Calculated properties

[PBE] CuPt-ordered InGaAs2 (space group R3m), Hg substituting for In, 1 in 7: a-axis lattice constant = 4.207 Å, lattice parameter c = 20.87 Å, mean dopant–neighbour distance over the 4 closest atoms = 2.637 Å, relative variation of the volume per atom = -0.151 %
[PBE+D3(BJ)] rhombohedral InSbTe3 (space group R3m, no. 160), two-dimensional structure, 1 layer thick (remark: doubtful): E_vac − E_CBM = 4.9 eV
[PW91] InGaS3 (space group R3c), (11-20) surface, 6.4 Å film (remark: doubtful: it includes the strain energy of another functional's geometry): surface formation energy = 0.4 J m-2
[PBEsol] hexagonal SrPtSb (space group P-6m2, no. 187), neutral antimony antisite on the platinum site, +0.75% biaxial strain in the (0001) plane of the ordered structure, 24-atom supercell, referenced to the pure elements: ΔEf = 1.1 eV
[PET-OMat-S (machine-learned potential)] trigonal ZrV2CN2 (space group P3m1, no. 156), (11-20) slab, t_film = 4.5 Å: surface formation energy = 2.2 J m-2
[PBE] trigonal Sn3Ge2Si (space group P3m1, no. 156), substitutional nitrogen impurity at the silicon site, 1-in-4 replacement: substitution energy = 1.5 eV
[LDA] orthorhombic ordered Hf0.5Ti0.5Si2 (space group Amm2, no. 38): electronic density of states near the Fermi level (within about 0.4 eV) = 0.283 states/eV per atom
[PBEsol] VS (space group Pnma), (100) surface, 8.8 Å film (remark: doubtful: it includes the strain energy of another functional's geometry): surface formation energy = 1.4 J m-2
[PBE+D3(BJ)] 1T-HfSe2 (space group P-3m1, no. 164), two-dimensional structure, 3-layer slab: VBM depth below vacuum = 5.4 eV
[PBE] monoclinic ordered Si0.5Ge0.375Sn0.125 (space group Cm, no. 8): a-axis lattice constant = 6.971 Å, unit-cell edge length b = 4.023 Å, lattice parameter c = 13.31 Å, crystal density = 3.995 g/cm3, mean nearest-neighbor separation = 2.445 Å, mean interatomic distance between germanium and its 4 nearest neighbouring atoms = 2.485 Å
[LDA] rhombohedral Bi7SbTe12 (space group R3m, no. 160): E_form = -0.2 eV/atom
[WC] cubic CdO (space group Fm-3m, no. 225), neutral missing oxygen atom, 32-atom supercell: calculated maximum gap around the Fermi energy = 0.259 eV, calculated gap between the highest occupied and lowest unoccupied levels = 0.259 eV; vs observed: undoped CdO (Fm-3m): optical gap 2.5 eV